Crystal	Symmetry	Case	Method	Remark	Result
Au2Cu3	No. 166	-	HSE12	-	mean density of states in a window of roughly ±0.2 eV centred on E_F 0.227 states/eV per atom
WSeTe	-	sheet	r²SCAN	-	mean density of states in a window of roughly ±0.4 eV centred on E_F 0.233 states/eV per atom
MgHfPd2	No. 225	substitutional Zr on the Hf site (Zr(Hf)), site fraction 1/8	HSE06	-	substitutional energy 0.01 eV
InGa3PAs3	No. 160	neutral antisite P on the Ga sublattice (P(Ga)) (site 2 of 3), relative to the pure elements, supercell of 32 atoms	r²SCAN	-	E_f 2.68 eV
Pt6PdSn	P4/mmm	-	OFR2	-	mean density of states in a window of roughly ±0.4 eV centred on E_F 1.001 states/eV per atom
CaLa2Pd (100) surface	No. 62	11.1 Å thick film	GGA-PBEsol	-	work function 2.80 eV
Co3Ni2Ag3	No. 65	-	PET-OMat-S (machine-learned potential)	-	incompressibility 140 GPa
In4Al3Sb7	No. 8	neutral missing Al atom (v(Al)) (site 3 of 3), relative to the pure elements, supercell of 42 atoms	GGA-PBEsol	doubtful	E_f 1.98 eV